{"compound": "1,3-CHD* → cyclo[CH2CHCHCHCHCH]* + H* on the Mo(111) surface", "system": "chd: 1,3-cyclohexadiene", "method": "optB88-vdW//rev-vdW-DF2", "remark": "the same calculation in rev-vdW-DF2 missed its lab check", "forward activation barrier from the adsorbed reactant [eV]": 0.33, "TS energy vs. gas-phase reactant [eV]": -2.04}
{"compound": "reaction Rh(cod)(Cp)* → Rh(Cp)* + cod* on Rh(111) precovered with 3.8 NH per nm²", "system": "1.57 nm² cell, cod: 1,5-cyclooctadiene", "method": "optB88-vdW//rev-vdW-DF2", "remark": "the same calculation in rev-vdW-DF2 missed its lab check on clean surfaces' barriers; DFT didn't follow the whole path", "forward activation barrier from the adsorbed reactant [eV]": 1.97, "TS energy vs. gas-phase reactant [eV]": 0.77}
{"compound": "the reaction SiF3N(CH3)2* → N(CH3)2* + SiF3* on Ni-terminated δ-Ni2Si(100) (axes b < a < c)", "method": "optB88-vdW//rev-vdW-DF2", "remark": "the same calculation in rev-vdW-DF2 missed its lab check; DFT didn't follow the whole path", "forward activation barrier from the adsorbed reactant [eV]": 1.01, "TS energy vs. gas-phase reactant [eV]": -0.17}
{"compound": "SiHN(C(CH3)(NCH3))(CH3)* → SiN(C(CH3)(NCH3))(CH3)* + H* on the Ru(0001) surface", "method": "rev-vdW-DF2", "remark": "this method missed its lab check", "forward activation barrier from the adsorbed reactant [eV]": 0.22}
{"compound": "reaction Ti(N(CH3)2)3(Cp)* → Ti(cyclo[CCHCHCHCH])(N(CH3)2)3* + H* on Al-terminated γ-TiAl(110)", "method": "rev-vdW-DF2", "remark": "this method missed its lab check", "forward activation barrier from the adsorbed reactant [eV]": 1.12, "TS energy vs. gas-phase reactant [eV]": 0.07}
{"compound": "bond-breaking step that turns adsorbed CH3NCH into adsorbed CH3NC plus hydrogen adatom on Al/Rh-terminated RhAl(110)", "method": "RPBE//rev-vdW-DF2", "remark": "a much lower path may exist", "forward activation barrier from the adsorbed reactant [eV]": 0.87}
{"compound": "*AlClI2 → *AlClI + *I on Al3Ta(110) (Al-terminated)", "method": "RPBE//rev-vdW-DF2", "forward activation barrier from the adsorbed reactant [eV]": 0.30, "TS energy vs. gas-phase reactant [eV]": -1.25}
{"compound": "bond scission of adsorbed CH3CH2C that gives CH3CHC* and H* on iridium (211)", "method": "rev-vdW-DF2", "remark": "this method missed its lab check", "forward activation barrier from the adsorbed reactant [eV]": 0.47}
{"compound": "surface reaction CCHCHCHCHC_ads → CHCHCHC_ads + CHC_ads on Mo3Si(110), Si termination", "method": "rev-vdW-DF2", "remark": "this method missed its lab check", "forward activation barrier from the adsorbed reactant [eV]": 1.43}
{"compound": "reaction TaCp(CO)4* → Ta(CO)4* + (Cp)* on Si-terminated TaSi2(10-12)", "method": "r2SCAN+rVV10//rev-vdW-DF2", "remark": "the same calculation in rev-vdW-DF2 missed its lab check; the surface itself rearranges; DFT didn't follow the whole path", "forward activation barrier from the adsorbed reactant [eV]": 1.26, "TS energy vs. gas-phase reactant [eV]": -0.13}
{"compound": "SiClCH3* → CH3* + SiCl* over the Si-terminated (011) facet of RhSi (MnP-type structure, b < a < c)", "method": "r2SCAN+rVV10//rev-vdW-DF2", "remark": "the same calculation in rev-vdW-DF2 missed its lab check", "forward activation barrier from the adsorbed reactant [eV]": 1.00}
{"compound": "Si3H8* → SiH3SiH2SiH2* + H* on Si-terminated tetragonal MoSi2(112) with 16.9 preadsorbed Si atoms/nm²", "system": "1.24 nm² cell", "method": "RPBE//rev-vdW-DF2", "remark": "the surface itself rearranges; the layer rearranges into a lower form than its reference; the layer has a lower arrangement that the search missed; counts from the reactant's rearranged layer; the reactant is unbound in this method, so this means little", "forward activation barrier from the adsorbed reactant [eV]": 0.65}